DFT results

| crystal | space group | system | functional | remark | result |
|---|---|---|---|---|---|
| orthorhombic Cd2 S1 Se2 Zn1 | Cmc21 | (110) surface plane, 18.6 Å film | HISS | - | E_vac − E_VBM 6.4 eV |
| cubic Cu4 Mg1 Sn1 | F-43m | - | r2SCAN | - | DOS within ~0.4 eV of E_F 0.194 states/eV per atom |
| TaNb8 | I4/mmm | (100) surface, 14.7 Å film | HSE06 | - | electron work function 3.5 eV |
| Ir2NiGe4 | C2/m | (001) surface, 11.1 Å film | r2SCAN | - | DOS within ~0.2 eV of E_F 0.473 states/eV per atom |
| rhombohedral Ba1 La2 Pt1 | R-3m | (11-20) surface plane, 8.4 Å film | r2SCAN | - | DOS within ~0.2 eV of E_F 1.673 states/eV per atom |
| trigonal Au3 In4 Sb2 | P3m1 | neutral antimony vacancy defect (10-fold site), 36-atom cell | r2SCAN | - | DOS within ~0.4 eV of E_F 0.351 states/eV per atom |
| trigonal Mo1 Nb1 W4 | P3m1 | neutral tungsten vacancy defect (next to 3 Mo, 2 Nb and 3 W), 36-atom cell | PBEsol | - | DOS within ~0.4 eV of E_F 0.521 states/eV per atom |
| trigonal Cu2 K1 Na1 Te2 | P-3m1 | (11-20) surface plane, 6.6 Å film | LDA | doubtful: it includes the strain energy of another functional's geometry | γ_surf 0.5 J/m2 |
| Na5InO4 | Pmmn | S substituting for O (site 1 of 2), 1 in 16 | HSE06 | - | calculated widest gap in the density of states around E_F 3.110 eV; calculated gap between the highest occupied and lowest unoccupied levels 3.110 eV |
| AgCu2O4 | C2/c | Cd substituting for Cu, 1 in 8 | r2SCAN | - | unit-cell edge length a 7.785 Å; b lattice parameter 10.32 Å; cell parameter along the c axis 5.546 Å; mean dopant–neighbour distance over the 4 closest atoms 2.154 Å; ΔV_atom/V_atom 2.875 % |
| orthorhombic Cs1 Pd1 Rb1 Se2 | Imm2 | - | r2SCAN | - | V/N 31 A^3/atom |
| hexagonal B4 Fe1 Ta1 | P6/mmm | neutral tantalum vacancy defect, 24-atom cell | r2SCAN | - | DOS within ~0.4 eV of E_F 0.444 states/eV per atom |